Within PBE0-D3(BJ)/SMD//B3LYP-D4, Si–Si scission by NH2O⁻(aq) at SiH(OH)-Si in a Si(100) cluster model (edge site, H-terminated Si10 cage) (3 further explicit waters, etchant at 1 mol/L, associative path) (remark: this method missed its lab check) is found to have a G(reactant complex) − G(separated reactants) at 25 °C of -24.2 kJ/mol, a first transition-state free energy with respect to infinitely separated reactants (silicon–oxygen bond formation and hydrogen transfer, 25 °C) of 19.6 kJ/mol, a Gibbs free energy of the first intermediate (adduct) relative to the separated reactants at 25 °C of -10.3 kJ/mol, a relative Gibbs energy of TS2 (Si-Si cleavage, 25 °C, separated reactants = 0) of 4.6 kJ/mol, a relative Gibbs energy ΔG of INT2 (bond cleaved, incoming group bound to the central atom, 25 °C, separated reactants as zero) of -8.2 kJ/mol and a free energy of the third activated complex (H transfer) relative to the sum of the individual reactant free energies at 25 °C of 4.4 kJ/mol.

the aqueous cleavage of the Si-Si bond of SiH(OSiH3)(SiH3)-SiH3 (a cluster model of silicon's native oxide) by acid hydrolysis with H3O⁺ (3 further explicit waters, etchant at 1 mol/L, direct path with no adduct) was studied in ωB97M-V/C-PCM//B3LYP-D4 (remark: this method missed its lab check; probably too high, as the hydronium must stay beside the bond), where its G(reactant complex) − G(separated reactants) at 25 °C equals 47.9 kJ/mol, its Gibbs free energy of the transition state (Si–O formation, Si–Si cleavage and 2 H transfers) relative to the separated reactants at 25 °C equals 175.8 kJ/mol and its ΔG of the product complex vs. separated reactants (25 °C) equals -46.3 kJ/mol.

the aqueous cleavage of the Si-N bond of Si(SiH3)2(NH2)-NHSiH3 (a cluster model of silicon-rich nitride) by OH⁻ (3 further explicit waters, etchant at 1 mol/L, associative path) was studied in ωB97M-V/C-PCM//B3LYP-D4 (remark: this method missed its lab check), where its G(reactant complex) − G(separated reactants) at 25 °C equals 30.0 kJ/mol, its ΔG‡(TS1) vs. separated reactants (Si–O formation, 25 °C) equals 45.2 kJ/mol, its Gibbs free energy of the first intermediate (adduct) relative to the separated reactants at 25 °C equals 10.1 kJ/mol, its relative free energy of the second transition structure (H transfer) at 25 °C, with the sum of the isolated reactants set to zero equals 31.9 kJ/mol, its ΔG(IM2) relative to isolated reactants (adduct, T = 25 °C) equals 9.4 kJ/mol and its TS3 free energy referenced to the free reactants (Si-O bond making, 25 °C) equals 48.3 kJ/mol.

the wet-chemical step in which aqueous OH⁻ breaks the Si-Cl bond on post-halogen-etch silicon (modeled as the cluster Si(SiH3)3-Cl) (4 further explicit waters, etchant at 1 mol/L, associative path) was studied in ωB97M-V/SMD//B3LYP-D4 (remark: this method missed its lab check), where its G(reactant complex) − G(separated reactants) at 25 °C equals 26.0 kJ/mol, its Gibbs free energy change for forming the intermediate adduct from the separated reactants at 25 °C equals 12.2 kJ/mol and its ΔG of the product complex vs. separated reactants (25 °C) equals -79.0 kJ/mol.